Simulation summary

Q: What does DFT (r2SCAN) give for an O atom (neighbours Zn at 1.95 Å (which has 5 O), Zn at 1.97 Å (4 O), Zn at 2.00 Å (5 O), In at 2.14 Å (6 O); 3.02 Å from the defect) at an O vacancy with one H 2.7 Å away (charge 0; as H on metal; the missing O was bonded to 1 In and 3 Zn; the metals nearest to the vacant site are Zn at 1.8 Å, Zn at 1.9 Å, Zn at 1.9 Å, In at 2.6 Å and In at 2.9 Å) in a-In-Zn-O (cation ratio In:Zn = 1:2) (remark: a learned potential made the glass; it may ionize in a larger cell; this form is never the stable one in HSE06)?
A: The s-channel spin population in the atom's projector augmented-wave sphere is 0.004 electrons and the p-projected spin density integrated over the atomic PAW sphere is 0.034 electrons.

Q: What does HSE06 on r2SCAN geometries give for a Ga atom (neighbours O at 1.89, 1.89 and 1.94 Å; nearest metal In at 2.99 Å; 1.88 Å from the defect) with the most spin in its sphere at an O vacancy holding one H (charge 0; as H on metal; the missing O was bonded to 2 In and 1 Ga; nearest metals Ga at 1.9 Å, In at 2.3 Å, Zn at 2.7 Å, In at 2.7 Å and In at 3.6 Å) in amorphous InGaZnO4 (cooled at 270 K/ps) (remark: a learned potential made the glass; it may ionize in a larger cell; this form is never the stable one in HSE06)?
A: The s-channel spin population in the atom's projector augmented-wave sphere is 0.216 electrons, the p-projected spin density integrated over the atomic PAW sphere is 0.133 electrons and the d spin density integrated over the atom's PAW sphere is -0.002 electrons.

Q: What does HSE06 on r2SCAN geometries give for an O atom (neighbours Ga at 1.87 Å (which has 4 O), Ga at 1.92 Å (4 O), In at 2.19 Å (5 O); 2.87 Å from the defect) at an O vacancy (charge +1; the missing O was bonded to 3 Ga; nearest metals Ga at 1.8 Å, Ga at 2.1 Å, Ga at 3.0 Å, Zn at 3.1 Å and Ga at 3.5 Å) in In-Ga-Zn oxide (amorphous, 1:4:1 metal atomic ratio) (remark: a learned potential made the glass; this form is never the stable one in HSE06)?
A: The s-channel spin population in the atom's projector augmented-wave sphere is 0.007 electrons and the p-projected spin density integrated over the atomic PAW sphere is 0.032 electrons.

Task: estimate the LAK on r2SCAN geometries result for an H atom (neighbours Ga at 1.57 Å (which has 3 O); nearest O at 2.61 and 2.74 Å) at an O vacancy holding one H (charge 0; as H on metal; the missing O was bonded to 3 In and 1 Ga; nearest metals Ga at 2.1 Å, In at 2.5 Å, In at 2.7 Å, In at 3.2 Å and In at 3.2 Å) in a-In-Ga-O (cation ratio In:Ga = 1:1) (remark: a learned potential made the glass; this form is never the stable one in HSE06).
Answer: s-channel spin population in the atom's projector augmented-wave sphere 0.007 electrons

Q: What does LAK on r2SCAN geometries give for an In atom (neighbours O at 2.10, 2.12, 2.15, 2.18 and 2.23 Å; nearest metal In at 3.04 Å; 2.2 Å from the defect) at an O vacancy with one H 3.6 Å away (charge 0; as H on metal; the missing O was bonded to 4 In; the metals nearest to the vacant site are In at 2.0 Å, In at 2.2 Å, In at 2.4 Å, In at 2.5 Å and In at 3.5 Å) in a-In-Zn-O (cation ratio In:Zn = 5:1) (remark: a learned potential made the glass; it may ionize in a larger cell; this form is never the stable one in HSE06)?
A: The s-channel spin population in the atom's projector augmented-wave sphere is 0.027 electrons, the p-projected spin density integrated over the atomic PAW sphere is 0.031 electrons and the d spin density integrated over the atom's PAW sphere is 0.010 electrons.

Task: estimate the LAK on r2SCAN geometries result for an H atom (neighbours Ga at 1.56 Å (which has 2 O), Ga at 1.96 Å (4 O); nearest O at 2.30 and 2.50 Å) at an O vacancy with one H 2.5 Å away (charge 0; as H on metal; the missing O was bonded to 1 Ga and 2 Zn; the metals nearest to the vacant site are Ga at 1.6 Å, Zn at 1.7 Å, Zn at 2.3 Å, Ga at 3.2 Å and Ga at 3.4 Å) in a-Ga-Zn-O (cation ratio Ga:Zn = 1:1) (remark: a learned potential made the glass; this form is never the stable one in HSE06).
Answer: s-channel spin population in the atom's projector augmented-wave sphere 0.037 electrons

Task: estimate the HSE06 on r2SCAN geometries result for an H atom (neighbours Zn at 1.65 Å (which has 3 O), Ga at 1.77 Å (4 O); nearest O at 2.52 and 2.54 Å) at an O vacancy with one H 3.5 Å away (charge 0; as H on metal; the missing O was bonded to 1 Ga and 3 Zn; the metals nearest to the vacant site are Zn at 1.6 Å, Zn at 2.0 Å, Zn at 2.0 Å, Zn at 2.2 Å and Zn at 3.2 Å) in In-Ga-Zn oxide (amorphous, 2:1:3 metal atomic ratio) (remark: a learned potential made the glass; this form is never the stable one in HSE06).
Answer: s-channel spin population in the atom's projector augmented-wave sphere 0.001 electrons

Q: What does LAK on r2SCAN geometries give for a Ga atom (neighbours O at 1.80, 1.82, 1.86 and 1.88 Å; nearest metal Zn at 2.72 Å; 4.77 Å from the defect) at an O vacancy holding one H (charge 0; as H on metal; the missing O was bonded to 2 Ga and 2 Zn; nearest metals Ga at 1.8 Å, Ga at 2.0 Å, Zn at 2.1 Å, Zn at 2.7 Å and Zn at 2.8 Å) in a-Ga-Zn-O (cation ratio Ga:Zn = 2:1) (remark: a learned potential made the glass; this form is never the stable one in HSE06)?
A: The s-channel spin population in the atom's projector augmented-wave sphere is 0.003 electrons, the p-projected spin density integrated over the atomic PAW sphere is 0.002 electrons and the d spin density integrated over the atom's PAW sphere is 0.001 electrons.

Q: What does DFT (r2SCAN) give for an In atom (neighbours O at 2.02, 2.03, 2.09 and 2.13 Å; nearest metal Zn at 3.19 Å; 5.48 Å from the defect) at an O vacancy with one H 3.4 Å away (charge 0; as H on metal; the missing O was bonded to 1 Ga and 3 Zn; the metals nearest to the vacant site are Zn at 1.8 Å, Ga at 1.8 Å, Zn at 2.9 Å, Zn at 3.4 Å and Zn at 3.4 Å) in In-Ga-Zn oxide (amorphous, 1:1:2 metal atomic ratio) (remark: a learned potential made the glass; this form is never the stable one in HSE06)?
A: The s-channel spin population in the atom's projector augmented-wave sphere is 0.001 electrons, the p-projected spin density integrated over the atomic PAW sphere is 0.001 electrons and the d spin density integrated over the atom's PAW sphere is 0.000 electrons.

Task: estimate the LAK on r2SCAN geometries result for a Zn atom (neighbours O at 1.90, 1.93, 1.95 and 2.36 Å; H at 1.74 Å; nearest metal Ga at 2.96 Å; 1.74 Å from the defect) at an O vacancy holding two H (charge +1; as two H on metals; the missing O was bonded to 2 Ga and 1 Zn; nearest metals Ga at 1.8 Å, Ga at 2.2 Å, Zn at 2.3 Å, Ga at 2.9 Å and Ga at 3.2 Å) in a-Ga-Zn-O (cation ratio Ga:Zn = 5:1) (remark: a learned potential made the glass; the structure isn't a minimum in HSE06; this form is never the stable one in HSE06).
Answer: s-channel spin population in the atom's projector augmented-wave sphere -0.010 electrons, p-projected spin density integrated over the atomic PAW sphere 0.022 electrons and d spin density integrated over the atom's PAW sphere 0.075 electrons

Q: What does HSE06 on r2SCAN geometries give for an In atom (neighbours O at 2.10, 2.13, 2.17, 2.20 and 2.22 Å; nearest metal Zn at 2.99 Å; 2.16 Å from the defect) at an O vacancy with one H 2.7 Å away (charge 0; as H on metal; the missing O was bonded to 1 In and 3 Zn; the metals nearest to the vacant site are Zn at 1.9 Å, Zn at 2.0 Å, In at 2.2 Å, Zn at 2.2 Å and Zn at 3.1 Å) in In-Ga-Zn oxide (amorphous, 5:1:6 metal atomic ratio) (remark: a learned potential made the glass; it may ionize in a larger cell; this form is never the stable one in HSE06)?
A: The s-channel spin population in the atom's projector augmented-wave sphere is 0.006 electrons, the p-projected spin density integrated over the atomic PAW sphere is 0.004 electrons and the d spin density integrated over the atom's PAW sphere is 0.002 electrons.

Q: What does LAK on r2SCAN geometries give for a Zn atom (neighbours O at 1.87, 1.91 and 1.93 Å; nearest metal In at 3.05 Å; 1.96 Å from the defect) at an O vacancy with one H 4.2 Å away (charge 0; as H on metal; the missing O was bonded to 1 In and 2 Ga; the metals nearest to the vacant site are In at 1.9 Å, Zn at 2.0 Å, In at 2.4 Å, In at 2.5 Å and Ga at 3.4 Å) in In-Ga-Zn oxide (amorphous, 4:1:1 metal atomic ratio) (remark: a learned potential made the glass; the structure isn't a minimum in HSE06; this form is never the stable one in HSE06)?
A: The s-channel spin population in the atom's projector augmented-wave sphere is 0.000 electrons, the p-projected spin density integrated over the atomic PAW sphere is 0.015 electrons and the d spin density integrated over the atom's PAW sphere is 0.020 electrons.

Q: What does LAK on r2SCAN geometries give for a Ga atom (neighbours O at 1.83, 1.85, 1.87 and 1.97 Å; nearest metal In at 3.00 Å; 5.9 Å from the defect) at an O vacancy holding one H (charge 0; as H on metal; the missing O was bonded to 4 Zn; nearest metals Zn at 1.8 Å, Zn at 2.2 Å, Zn at 2.8 Å, Zn at 2.9 Å and In at 3.4 Å) in In-Ga-Zn oxide (amorphous, 1:3:6 metal atomic ratio) (remark: a learned potential made the glass; it may ionize in a larger cell; this form is never the stable one in HSE06)?
A: The s-channel spin population in the atom's projector augmented-wave sphere is 0.004 electrons, the p-projected spin density integrated over the atomic PAW sphere is 0.003 electrons and the d spin density integrated over the atom's PAW sphere is 0.001 electrons.

Task: estimate the LAK on r2SCAN geometries result for an O atom (neighbours Ga at 1.87 Å (which has 5 O), Ga at 1.90 Å (5 O), Ga at 2.09 Å (4 O), Ga at 2.11 Å (5 O); 2.28 Å from the defect) at an O vacancy holding one H (charge 0; as H on metal; the missing O was bonded to 3 Ga; nearest metals Ga at 1.6 Å, Ga at 1.8 Å, Ga at 2.3 Å, Ga at 3.3 Å and Ga at 3.7 Å) in am-Ga$_2$O$_3$ (remark: a learned potential made the glass; this form is never the stable one in HSE06).
Answer: s-channel spin population in the atom's projector augmented-wave sphere 0.012 electrons and p-projected spin density integrated over the atomic PAW sphere 0.061 electrons

Task: estimate the LAK on r2SCAN geometries result for an In atom (neighbours O at 2.08, 2.12, 2.15, 2.20 and 2.43 Å; nearest metal Ga at 3.12 Å; 2.33 Å from the defect) at an O vacancy with one H 2.6 Å away (charge 0; as H on metal; the missing O was bonded to 2 In and 1 Ga; the metals nearest to the vacant site are Ga at 1.9 Å, In at 2.3 Å, In at 2.3 Å, Ga at 3.0 Å and In at 3.4 Å) in a-In-Ga-O (cation ratio In:Ga = 3:1) (remark: a learned potential made the glass; this form is never the stable one in HSE06).
Answer: s-channel spin population in the atom's projector augmented-wave sphere 0.005 electrons, p-projected spin density integrated over the atomic PAW sphere 0.005 electrons and d spin density integrated over the atom's PAW sphere 0.004 electrons